Simulation summary

M-phase (P21/c) HfO2 (001) film with 6 layers of metal ions and vacuum on both sides, 2×1 cell, bare, doped with 1 Si for Hf per 53 Å² cell, dopants in the middle layers; r²SCAN+rVV10 (remark: not checked against measurements); Si incorporation energy with uptake of α-cristobalite SiO2 and release of monoclinic HfO2 1.654 eV per Si; absolute change on doping in the vacuum-level difference between the two faces 0.13 eV